Ta$_{2}$CrCo$_{3}$ in #166 by PBEsol → K$_{0}$ 273 GPa
SrRuGe$_{3}$ in #107 by PET-OMat-S (machine-learned potential) → isotropic shear modulus μ (Hill approximation) 26.72 GPa, Hill-averaged Young's modulus 71.40 GPa, elastic stiffness c11 103.6 GPa, elastic stiffness c12 52.69 GPa, elastic stiffness c13 58.73 GPa, elastic stiffness c33 106.5 GPa
Ti4Al3 in P6/mmm by HISS → density of states within about 0.2 eV of the Fermi energy 0.356 states/eV per atom, isotropic shear modulus μ (Hill approximation) 112.3 GPa, Hill-averaged Young's modulus 261.3 GPa, elastic stiffness c11 295.2 GPa, elastic stiffness c12 42.89 GPa, elastic stiffness c13 64.93 GPa
Sc$_{4}$PSe$_{3}$ in #221, (111) plane strained biaxially by +2% by HSE03 → lowest q = 0 optical phonon frequency ν$_{opt}$ (minus sign if imaginary) 78.81 cm⁻¹
Au$_{2}$Al$_{2}$SeTe$_{3}$ in #156 by optB86b-vdW (remark: doubtful: it includes the strain energy of another functional's geometry) → ΔH$_{f}$ -0.1 eV per atom
Cs$_{2}$Na$_{3}$LiSbAs in #6 by PBEsol+D3 → mean atomic volume 32 Å³/atom
MgY$_{2}$HfO$_{6}$ in #148 by r2SCAN-L → hole effective mass m$_{h}$* harmonically averaged over directions 1.321 m_0
Ca$_{2}$MgBiAs in #36 by HSE06 → theoretical lowest direct band-gap energy E$_{dir}$ 1.460 eV